at 0 K, r2SCAN+rVV10 run on YAlSe3 (space group Pm, no. 6) finished: maximum clamped Pockels coefficient r^S = 3.58 pm/V, maximum clamped electro-optic figure of merit n³r = 42.7 pm/V, largest clamped electro-optic figure of merit n³r/ε with ε along the field = 3.39 pm/V
r²SCAN run on KLi2As (space group Pmmn, no. 59) finished: density ρ = 2.28 g/cc, decomposition energy ΔEd (compound minus competing phases) = -11 meV atom⁻¹, cohesive energy per atom = 2.44 eV atom⁻¹
r2SCAN+rVV10 run on Ca2Pb (space group P63/mmc) finished: density ρ = 5.23 g/cc, decomposition energy ΔEd (compound minus competing phases) = 14 meV atom⁻¹, cohesive energy per atom = 3.21 eV atom⁻¹, DOS at EF = 0.09 per eV per atom
r2SCAN+rVV10 run on Mg3AsN (space group Cmcm, no. 63) finished: E_form = -0.72 eV atom⁻¹
r²SCAN run on Y2Rh2Cd (space group P4/mbm, no. 127) finished: computed electronic band gap = 0.00 eV
r2SCAN+rVV10 run on PdHfTe2 (space group P3m1, no. 156) (remark: without LO-TO splitting) finished: top zone-centre optical mode = 191 1/cm
r²SCAN run on YInS2 (space group R-3m, no. 166) finished: total magnetic moment per atom = 0.00 μ_B/atom
r2SCAN+rVV10 run on Ag3Hg2Ga3Se8 (space group P2, no. 3) finished: density ρ = 6.45 g/cc, decomposition energy ΔEd (compound minus competing phases) = 12 meV atom⁻¹, cohesive energy per atom = 3.04 eV atom⁻¹
r2SCAN+rVV10 run on RbSCN (space group Pbcm) finished: highest zone-centre vibrational wavenumber excluding the longitudinal-optical (LO) shift = 2085 1/cm, position of the strongest Raman peak between 120 and 400 cm⁻¹ = 155 1/cm, Raman scattering efficiency of the strongest peak in the 120–400 cm⁻¹ range = 181.2 10⁻⁹ per cm and steradian, differential Raman cross-section per unit volume summed over all non-LO lines between 120 and 400 cm⁻¹ = 432.4 10⁻⁹ per cm and steradian, peak area of the strongest Raman mode in the 120–400 cm⁻¹ region normalized to the area of the entire spectrum = 22 %
PBE run on SrCu2P4 (space group I4/mmm, no. 139) finished: density ρ = 4.26 g/cc, decomposition energy ΔEd (compound minus competing phases) = 79 meV atom⁻¹, cohesive energy per atom = 3.62 eV atom⁻¹, DOS at EF = 0.28 per eV per atom
r²SCAN run on MgCu2Al (space group Fm-3m, no. 225) finished: density ρ = 5.37 g/cc, decomposition energy ΔEd (compound minus competing phases) = 53 meV atom⁻¹, cohesive energy per atom = 3.46 eV atom⁻¹, DOS at EF = 0.22 per eV per atom
r²SCAN run on CeTi2O6 (space group P-31m, no. 162) (remark: without LO-TO splitting) finished: top zone-centre optical mode = 709 1/cm
r²SCAN run on Hf10In3Sb3 (space group P-62m) finished: total magnetic moment per atom = 0.00 μ_B/atom
PBEsol, from the optical spectrum run on Sr4NiPd (space group Pmc21), wavelength: 633, thickness: 10 finished: intraband plasma energy ħω_p = 1.95 eV
the Bethe-Salpeter equation (on r2SCAN's bands) run on α-lithium magnesium nitride (space group F-43m, no. 216) finished: lowest singlet exciton binding energy from the Bethe–Salpeter equation = 0.190 eV, energy of the first bright exciton relative to the lowest singlet exciton = 0.000 meV, total oscillator strength density of the lowest-lying bright exciton = 1.51 per nm³
r²SCAN run on Ba5Ac2Nb16O40 (space group Pm, no. 6) finished: density ρ = 6.25 g/cc, decomposition energy ΔEd (compound minus competing phases) = 40 meV atom⁻¹, cohesive energy per atom = 6.73 eV atom⁻¹, DOS at EF = 0.16 per eV per atom
r²SCAN run on IrAs (space group P212121, no. 19), spin-paired calculation finished: E_form = -0.19 eV atom⁻¹
HSE06 run on Sn2OF2 (space group C2/m, no. 12) finished: computed electronic band gap = 3.31 eV
r²SCAN run on VMo2P (space group I-42m) finished: E_form = -0.49 eV atom⁻¹
LDA run on Nb3AsTeI5 (space group Pm) finished: volume = 31.1 Å³/atom
r²SCAN run on Hg2Nb2O6Se (space group I-42d, no. 122) finished: E_form = -1.94 eV atom⁻¹
r2SCAN+rVV10 run on magnesium orthoborate (space group R-3c, no. 167) finished: conduction-band effective mass = 0.47 m₀
a symmetry test for piezoelectricity run on Cs3Pb2F7 (space group Pnma) finished: largest ratio of the squared effective piezoelectric coefficient e31,f to the absolute permittivity = 0.0 GPa, dh = 0.0 pC/N, highest piezoelectric charge constant in shear = 0.0 pC/N, maximum thickness-shear electromechanical coupling coefficient k² = 0.0 %
HSE06 run on Ba2ZnF6 (space group Fm-3m, no. 225) (remark: without LO-TO splitting) finished: top zone-centre optical mode = 473 1/cm
r²SCAN run on Al3BS6 (space group P1, no. 1) finished: total magnetic moment per atom = 0.00 μ_B/atom
r2SCAN+rVV10 run on Li4MoO5 (space group I4, no. 79) finished: E_form = -2.30 eV atom⁻¹
r2SCAN+rVV10 run on LaBi3S6 (space group P21/m, no. 11) finished: E_form = -0.98 eV atom⁻¹
r2SCAN, for the best-conducting or the mean polarisation run on CaTaN2 (space group P63/mmc, no. 194) finished: lowest plasmon energy for the most conductive or the average polarisation = 1.55 eV
r²SCAN run on TaNS (space group R-3m, no. 166) finished: density ρ = 7.80 g/cc, decomposition energy ΔEd (compound minus competing phases) = -62 meV atom⁻¹, cohesive energy per atom = 6.43 eV atom⁻¹
a calculation of effective masses (r2SCAN on HSE06+D3's structure, without spin-orbit coupling) run on TlAgS (space group Pnma) finished: ⟨mh*⟩ = 0.68 m₀, electron effective mass for density of states calculations = 0.60 m₀, effective electron mass mn* in the direction of lowest mass = 0.22 m₀, largest principal value of the conduction-band effective mass tensor = 0.53 m₀, CB to CB+1 separation ΔE at the CBM k-point = 0.74 eV, valence-band DOS effective mass = 1.32 m₀
HSE06 run on tetragonal LaOCl (space group P4/nmm) finished: computed minimum vertical gap between the valence and conduction bands = 5.68 eV
r²SCAN run on Ca2IrH4 (space group I4/mmm, no. 139) finished: electron-phonon resistivity at 300 K = 33.0 uOhm cm